CCSD(T)//ωB97X-D3(BJ) run on the gas-phase dissociation PbOCl2 → PbOCl + Cl (remark: not checked against measurements) finished: bond dissociation energy at 0 K = 1.75 eV
r2SCAN-D4//ωB97X-D3(BJ) run on reaction SiH(OH)3(g) → SiH(OH)2(g) + OH(g) (remark: not checked against measurements) finished: bond dissociation energy at 0 K = 5.54 eV
r2SCAN-D4//ωB97X-D3(BJ) run on the gas-phase dissociation TaH2Cl3 → TaH2Cl2 + Cl (remark: not checked against measurements) finished: bond dissociation energy at 0 K = 4.34 eV
PBE0-D3(BJ)//ωB97X-D3(BJ) run on the gas-phase dissociation TiCl4(PH3) → TiCl3(PH3) + Cl (remark: not checked against measurements) finished: bond dissociation energy at 0 K = 3.27 eV
B2GP-PLYP-D3(BJ)//ωB97X-D3(BJ) run on gas-phase dissociation ZnMe(OtBu) → ZnMe + OtBu (remark: not checked against measurements) finished: bond dissociation energy at 0 K = 3.90 eV
ωB97M-V//ωB97X-D3(BJ) run on gas-phase dissociation Sn(NEtMe) → Sn + NEtMe (remark: not checked against measurements; an atom's spin-orbit lowering may be too small) finished: bond dissociation energy at 0 K = 2.43 eV
B2GP-PLYP-D3(BJ)//ωB97X-D3(BJ) run on gas-phase dissociation Zn(Me-amd)2 → Zn(Me-amd) + Me-amd, Me-amd: N,N'-dimethylacetamidinato (remark: not checked against measurements) finished: bond dissociation energy at 0 K = 3.82 eV
ωB97M-V//ωB97X-D3(BJ) run on the gas-phase dissociation Te(OH)(OEt) → Te(OH) + OEt (remark: not checked against measurements; a structure keeps a stray imaginary mode) finished: bond dissociation energy at 0 K = 2.28 eV